DFT results

Task: estimate the r²SCAN+rVV10 result for a top Hf atom (originally bonded to 6 F; already out on the surface, 6.3 Å from its lattice site) carrying 1 OiPr (the surface has 1 F fewer) on fluorinated monoclinic HfO2(-111), with 18.3 F per nm² (in a rebuilt form of the surface, 1.31 nm² cell) (remark: a state may be metastable; the surface has many rebuilt forms, and lower ones may exist; the surface is metastable, as it has a lower form).
Answer: Bader atomic charge of Hf 2.78 e, sum of the Bader charges of the ligands -0.51 e, outward displacement of the Hf atom -1.23 Å, shortest bond distance from the Hf atom to the surface 2.09 Å and number of remaining Hf–surface bonds 4

Q: What does r²SCAN+rVV10 give for the added Hf atom (originally bonded to 6 F) carrying 4 Br (the surface has 4 F fewer) on HfF$_{4}$(100) with a single HfF$_{4}$ unit added (1.52 nm² supercell) (remark: a state may be metastable)?
A: The Bader atomic charge of Hf is 2.41 e, the sum of the Bader charges of the ligands is -2.21 e, the outward displacement of the Hf atom is 0.84 Å, the shortest bond distance from the Hf atom to the surface is 2.16 Å and the number of remaining Hf–surface bonds is 2.